Calculated properties

Task: estimate the r²SCAN+U+rVV10 result for FeO6Sb2Sc (Pc, monoclinic).
Answer: crystallographic density Dx 5.24 g/cm^3 and decomposition energy (negative if stable) 33 meV atom⁻¹

Task: estimate the r²SCAN+rVV10 result for Au2Ir2Te5 (Pm).
Answer: crystallographic density Dx 10.97 g/cm^3, decomposition energy (negative if stable) 27 meV atom⁻¹, E_coh per atom 4.15 eV/atom and DOS at the Fermi level 0.22 per eV per atom